First-principles data

Task: estimate the r2SCAN+rVV10 with HSE06 band edges result for Pt(100) [Fm-3m] on PtO2(110) [Pnnm] (remark: this method failed a lab check: a barrier's change between two metals on one substrate).
Answer: n-type Schottky barrier height 0.832 eV and p-type Schottky barrier height 1.28 eV

Q: What does r2SCAN+rVV10 with HSE06 band edges give for Ag(111) [Fm-3m] on Ca2Si(011) [Pnma], fit 2 (remark: this method failed a lab check: a barrier's change between two metals on one substrate)?
A: The n-type Schottky barrier height is 0.518 eV and the p-type Schottky barrier height is 0.159 eV.

Q: What does r2SCAN+rVV10 with HSE06 band edges give for MgB2(0001) [P6/mmm] on CdS(10-10) [P63mc] (remark: this method failed a lab check: a barrier's change between two metals on one substrate)?
A: The n-type Schottky barrier height is -0.202 eV and the p-type Schottky barrier height is 2.39 eV.

Q: What does r2SCAN+rVV10 with HSE06 band edges give for the interface between W(110) and CaWO4(001)?
A: The n-type Schottky barrier height is 1.35 eV.